a single V adatom on V(110)
functional: RPBE
remark: the same calculation in r2SCAN+rVV10 missed its lab check on barriers; functionals disagree on its spin; the slab's magnetism may be an artefact
hopping barrier along the easiest diffusion direction: 0.105 eV

amorphous In-Ga-Zn oxide (In:Ga:Zn = 10:1:1), O atom (bonded to 4 In at 2.07 to 2.37 Å), defect-free, quenched sample 5
functional: HSE06 on r²SCAN geometries
remark: such values missed their lab check; a learned potential made the glass
nuclear quadrupole coupling constant C_Q of ¹⁷O: 2.10 MHz

interstitial O near the SiO$_2$ interfaces with the +c and −c polar faces of 4H-SiC (interface model 3), 4.6 Å inside 4H-SiC at interface 1 with SiO$_2$ (Si face, (0001)), bonds to 1 C plus 1 Si in the 0 charge state and to 3 Si in the -2 charge state
functional: DFT-HSE06
remark: one site in one model; this method missed its lab check; includes rebonding
configuration-coordinate difference ΔQ between the 0 and -2 charge states: 7.6 amu^½ Å

an O vacancy with added 2 F near the interface of SiO2 on Si0.5Ge0.5(001) strained to Si, 0.3 Å into the Si0.5Ge0.5 from interface 1
functional: DFT-r2SCAN
remark: one site in one model; one charge is only metastable; the same calculation in HSE06 missed its lab check
Fermi level position above the Si$_{0.5}$Ge$_{0.5}$ VBM where the stable charge state changes between +2 and +1: -0.30 eV
Fermi level position above the Si$_{0.5}$Ge$_{0.5}$ VBM where the stable charge state changes between +2 and 0: -0.96 eV
Fermi level position above the Si$_{0.5}$Ge$_{0.5}$ VBM where the stable charge state changes between +1 and 0: -1.62 eV

the reaction SiH2Cl2* → SiHCl2* + H* on Co/Si-terminated CoSi(100) precovered with 3.4 CO per nm², 1.17 nm² cell
functional: rev-vdW-DF2
remark: not checked against measurements
reaction energy E$_{rxn}$, non-interacting separate adsorbates: 0.08 eV

cubic O$_3$Y$_2$, vacancy–vacancy complex (Va$_{O}$–Va$_{O}$), charge 0, atom: O with 4 Y at 2.27 to 2.30 Å, 2.9 Å from the defect
functional: DFT-r2SCAN
remark: leaves out electrons in basins with no nucleus
ground-state q$_{Bader}$(O): -1.48 e
change in O Bader charge relative to the perfect crystal: -0.01 e

AuAl2 in Fm-3m, dissolved Si, rich limits set by the pure elements or spontaneous vacancies, ignoring other compounds
functional: PBEsol on r²SCAN geometries
remark: the same calculation in r2SCAN missed its lab check
equilibrium activation energy for diffusion by the Al vacancy mechanism, relative to its most stable site (Au-rich limit): 2.21 eV
equilibrium activation energy for diffusion by the Al vacancy mechanism, relative to its most stable site (Al-rich limit): 3.57 eV

gas-phase reaction MoH2Cp2 + Si(NH2)(OSiH3)3 → MoH(NHSi(OSiH3)3)Cp2 + H2, second reactant: a molecular model of an amino group on oxide; surface modeled: silicon oxynitride
functional: r²SCAN-D4//ωB97X-D3(BJ)
remark: not checked against measurements
enthalpy of reaction at 298 K: 18.7 kJ/mol